{"formula": "vanadium nitride", "sg": "No. 187", "case": "platinum dopant on a vanadium site, Δμi ≤ 0 and vacancy E_f ≥ 0 as the only bounds on the rich limits, no limits from other compounds", "xc": "r2SCAN", "remark": "not checked against measurements", "solution energy of Pt under V-rich conditions, relative to bulk Pt [eV]": 6.39, "solution energy of Pt under N-rich conditions, relative to bulk Pt [eV]": 3.68}
{"formula": "tungsten", "sg": "No. 229", "case": "substitutional rhodium atom", "xc": "optB86b-vdW on r2SCAN geometries", "remark": "not checked against measurements", "E_sol(Rh) vs. bulk Rh [eV]": 0.86}
{"formula": "Ta4N5", "sg": "No. 87", "case": "ruthenium dopant on a tantalum site, Δμi ≤ 0 and vacancy E_f ≥ 0 as the only bounds on the rich limits, no limits from other compounds", "xc": "optB86b-vdW on r2SCAN geometries", "remark": "not checked against measurements", "solution energy of Ru under Ta-rich conditions, relative to bulk Ru [eV]": 3.93, "solution energy of Ru under N-rich conditions, relative to bulk Ru [eV]": 1.38}
{"formula": "gold", "sg": "No. 225", "case": "interstitial carbon atom, ground-state site, C–Au coordination number 4, carbon uptake from CH4 with H2 evolution", "xc": "r2SCAN+rVV10 on rescaled r2SCAN geometries", "remark": "the same calculation in r2SCAN missed its lab check on heats of solution", "dissolution energy neglecting zero-point vibrations [eV]": 5.54, "energy of solution corrected for zero-point vibrations using r2SCAN frequencies [eV]": 4.97}
{"formula": "ruthenium monosilicide", "sg": "No. 221", "case": "antimony dopant on a silicon site, Δμi ≤ 0 and vacancy E_f ≥ 0 as the only bounds on the rich limits, no limits from other compounds", "xc": "RPBE on r2SCAN geometries", "remark": "not checked against measurements", "solution energy of Sb under Ru-rich conditions, relative to bulk Sb [eV]": 2.35, "solution energy of Sb under Si-rich conditions, relative to bulk Sb [eV]": 2.82}
{"formula": "Ti2CN", "sg": "No. 141", "case": "palladium dopant on a carbon site, ordered alloy", "xc": "optB86b-vdW on r2SCAN geometries", "remark": "not checked against measurements", "defect formation energy of dissolved Pd, carbon chemical potential from diamond, Pd from its bulk [eV]": 4.62}
{"formula": "amorphous Y2O3", "case": "one Ar atom, at one cell's lowest site, centred 2.14 Å from the nearest atom of the undisturbed glass, closest contact Ar to Y 2.73 Å", "xc": "r2SCAN on r2SCAN+rVV10 geometries", "remark": "not checked against measurements; a learned potential made the glass; bonds of the glass change", "incorporation energy relative to the isolated gas species (negative if bound) [eV]": 1.54}
{"formula": "interstitially incorporated Co in amorphous AlN", "case": "charge state q = +3, electron chemical potential at midgap, average over the cells' most stable sites", "xc": "HSE06 on r2SCAN geometries", "remark": "not checked against measurements; a learned potential made the glass; charge or spin leaves the guest in some cells", "solution energy (atomic Co reference) [eV]": -0.24}